DFT results

[HSE06-D3(BJ) on r²SCAN+rVV10 geometries] antiparallel bilayer of CdI2-type ZnBr2 on ZrS2 in AbC CbA stacking, sites labeled bottom to top, uppercase for anions and lowercase for cations, strained to the same lattice parameter (remark: not checked against measurements; sensitive to the layer spacing, which this method didn't relax): stacking energy ΔE_stack relative to the AbC AcB registry = 86.40 meV per unit cell
[HSE06-D3(BJ) on r²SCAN+rVV10 geometries] bilayer of BiTeCl (Cl-Bi-Te from the bottom) on BiTeCl (Te-Bi-Cl from the bottom) midway between AbC AcB and AbC BaC stacking, site order: bottom to top, uppercase = anion (remark: not checked against measurements; sensitive to the layer spacing, which this method didn't relax): stacking energy ΔE_stack relative to the AbC AcB registry = 33.93 meV per unit cell